Task: estimate the HSE06 result for Hf₀.₂₅Zr₀.₇₅O₂:Ca (6.25 cat%) in the monoclinic P21/c phase with compensating V_O on 3.12% of sites (fully relaxed, single Zr₂₃Hf₇Ca₂O₆₂ SQS) (remark: not checked against measurements).
Answer: mean optical permittivity 4.33

Q: What does r2SCAN+rVV10 give for the tetragonal polymorph of ZrO₂ (P42/nmc) with 3.12% of its cation sites taken by Sr and 6.25% by Nb (fully relaxed, single Zr₂₉Nb₂SrO₆₄ SQS) (remark: not checked against measurements)?
A: The mean optical permittivity is 5.14.

Task: estimate the r2SCAN result for Pca2₁ Hf₀.₅Zr₀.₅O₂ with La on 3.12% and P on 3.12% of the cation sites (fully relaxed, single Hf₁₅Zr₁₅LaPO₆₄ SQS) (remark: not checked against measurements).
Answer: mean optical permittivity 4.79

Q: What does PBEsol give for Pca2₁ Hf₀.₅Zr₀.₅O₂ with Ge on 3.12% and Ce on 3.12% of the cation sites (fully relaxed, single Hf₁₅Zr₁₅GeCeO₆₄ SQS) (remark: not checked against measurements)?
A: The mean optical permittivity is 5.40.

Task: estimate the LDA result for La-substituted HfO₂ in the monoclinic P21/c structure (12.5% of cation sites, filled layer by layer in adjacent planes normal to the polar phase's c axis) with charge-balancing vacancies on 3.12% of the O sublattice (relaxed lattice, Hf₂₈La₄O₆₂ simulation cell) (remark: not checked against measurements).
Answer: mean optical permittivity 4.94

Task: estimate the r2SCAN result for tetragonal (P42/nmc) HfO₂ doped with Mg on 3.12% of the cation sites, with compensating vacancies on 1.56% and uncompensated vacancies on 1.56% of the O sites (fully relaxed, single Hf₃₁MgO₆₂ SQS) (remark: not checked against measurements; the tetragonal cell is distorted, and is tetragonal only on average; the cell is held, and may deform if free; the atoms moved further after the cell was relaxed, which leaves some stress).
Answer: mean optical permittivity 4.79

Q: What does r2SCAN+rVV10 give for tetragonal (P42/nmc) Hf0.75Zr0.25O2 with Ga on 12.5% of the cation sites and compensating vacancies on 3.12% of the O sites (stress-free, one quasi-random Hf21Zr7Ga4O62 cell) (remark: not checked against measurements; the tetragonal cell is distorted, and is tetragonal only on average)?
A: The mean optical permittivity is 4.72.

Q: What does r2SCAN give for the tetragonal polymorph of ZrO₂ (P42/nmc) with 9.38% of its cation sites taken by La and 9.38% by V (fully relaxed, single Zr₂₆La₃V₃O₆₄ SQS) (remark: not checked against measurements; the tetragonal cell is distorted, and is tetragonal only on average)?
A: The mean optical permittivity is 5.13.